Calculated properties

1. Sr3Ga2O6 (I4/mmm, #139), gap: HSE06, wavelength: 589, thickness: 500: r²SCAN with spin-orbit coupling, by independent particles and with the shift to HSE06's gap, at 589 nm n(589 nm) with SOC (for ħω < direct E_g) 1.928, Δn at 589 nm (with SOC, for hν < direct E_g) 0.052